First-principles data

Q: What does r2SCAN+rVV10 give for Cs3Nb2Br9 in P63/mmc, hexagonal?
A: The C11 is 29.0 GPa, the C12 is 10.9 GPa, the C13 is 8.3 GPa, the C33 is 33.0 GPa and the C44 is 8.4 GPa.

Q: What does r²SCAN give for CaAg2GaF8 in P2/m, monoclinic?
A: The C11 is 24.9 GPa, the C12 is 22.3 GPa, the C13 is 24.0 GPa, the C22 is 131 GPa, the C23 is 26.8 GPa and the C33 is 47.7 GPa.

Task: estimate the r²SCAN result for Nb4ZnC2 in Cmcm, orthorhombic.
Answer: C44 96.6 GPa, C55 143 GPa and C66 174 GPa

Q: What does r²SCAN give for Mn3Co2 in R-3m, rhombohedral?
A: The C11 is 256 GPa, the C12 is 65.1 GPa, the C13 is 44.1 GPa, the C33 is 291 GPa, the C44 is 70.5 GPa and the C14 is -41.0 GPa.